Simulation summary

compound, space group, case, method, remark, result
tetragonal Co2ZrSi2, "I4/mmm, tetragonal", "Mg incorporated on the Co sublattice (MgCo), 1 in 10", BLYP, doubtful: it includes the strain energy of another functional's geometry, ΔE_sub 1.7 eV
orthorhombic BaCaCuN, "Cmcm, orthorhombic", -, HSE06, -, mean atomic volume 24 Å3/atom